{"compound": "orthorhombic CeO6PaY", "space_group": "No. 44", "method": "r²SCAN", "shear modulus [GPa]": 85, "Young's modulus [GPa]": 225}
{"compound": "Th2VMn3", "space_group": "P63/mmc", "method": "r2SCAN+rVV10", "volume [Å³/atom]": 20}
{"compound": "monoclinic GaInLa2O6", "space_group": "No. 11", "system": "NSP calculation", "method": "r2SCAN+U", "density [g/cm³]": 7.12}
{"compound": "rhombohedral Li7O3", "space_group": "No. 166", "method": "r²SCAN", "remark": "the magnetic order is undecided", "net magnetic moment [μB/atom]": 0.1}